orthorhombic BeCdSe2 in Pmc21, No. 26, (110)-oriented surface, 13.5 Å slab by r2SCAN-L -> electron affinity 3.63 eV